Computed values

Q: What does r²SCAN+U give for alluaudite-type AgMn₃H₂As₃O₁₂?
A: The highest spin moment in any atom-centred sphere is 4.29 μB and the energy of the most stable non-altermagnetic spin configuration with respect to the most stable altermagnetic one is -0.1 meV per magnetic atom.

Q: What does r2SCAN give for CrMn₃Ga₂C₂ (chromium manganese gallium carbide) in P3m1?
A: The highest spin moment in any atom-centred sphere is 2.60 μB.

Q: What does r²SCAN+U give for Ba2CuZnO4 in P4/mmm?
A: The highest spin moment in any atom-centred sphere is 0.57 μB.

Task: estimate the r2SCAN result for the Sc-Co-Pd compound Sc₃CoPd₂ in P4/mmm.
Answer: highest spin moment in any atom-centred sphere 1.42 μB

Task: estimate the r2SCAN result for the Mn-Fe compound Mn₂Fe in Cm.
Answer: highest spin moment in any atom-centred sphere 3.41 μB

Task: estimate the r2SCAN result for Mn₃GeC in Pm3̄m.
Answer: highest spin moment in any atom-centred sphere 3.00 μB

Task: estimate the r²SCAN+U result for BiScCr₂O₆ (bismuth scandium chromium oxide) in R3.
Answer: highest spin moment in any atom-centred sphere 2.43 μB

Q: What does r2SCAN give for Hf₃CrAl₃Ge₂ (hafnium chromium aluminum germanide) in P6̄2m?
A: The highest spin moment in any atom-centred sphere is 2.07 μB.

Task: estimate the r²SCAN+rVV10 result for FeRuS₂ (iron ruthenium sulfide) in P4̄m2.
Answer: highest spin moment in any atom-centred sphere 2.43 μB

Q: What does r2SCAN give for SrCoAgGe in P4/nmm?
A: The highest spin moment in any atom-centred sphere is 1.29 μB.

Q: What does r2SCAN give for Fe₂Ag₂Sr₃O₅Se₂ in I4/mmm?
A: The highest spin moment in any atom-centred sphere is 3.59 μB.

Q: What does r²SCAN+U+rVV10 give for manganese bromide in P3̄m1?
A: The highest spin moment in any atom-centred sphere is 4.57 μB.
In experiments on it, the ordered moment is 5 μB (CdI2 type, for Mn).

Task: estimate the r²SCAN+U result for Mg₁₄ZnCoO₁₆ (magnesium zinc cobalt oxide) in Pmmm.
Answer: highest spin moment in any atom-centred sphere 2.58 μB

Task: estimate the r2SCAN result for Sr3Ag2Fe2O5S2 in I4/mmm.
Answer: highest spin moment in any atom-centred sphere 3.59 μB

Task: estimate the r2SCAN result for Zn₄MnS₅ (zinc manganese sulfide) in P3m1.
Answer: highest spin moment in any atom-centred sphere 4.10 μB

Q: What does r2SCAN give for BiGa₂IrO₈ (bismuth gallium iridium oxide) in Cmmm?
A: The highest spin moment in any atom-centred sphere is 0.79 μB.